Calculated properties

clean Pt(111) surface, reaction C2H3O2* → C2H2O + HO* at a full inhibitor layer of acetic acid (bound by AcOH → C2H3O2* + ½ H2; 7.2 per nm²), A = 1.67 nm² per cell | transition-state theory on rev-vdW-DF2//r2SCAN+rVV10 (remark: r2SCAN+rVV10 missed its lab check on layers' densities and losses; a higher saddle may lie on the way; the saddle may be that of another motion; with estimated vibrations) | log10 of the rate constant of the forward reaction in s⁻¹ (250 °C): -17.7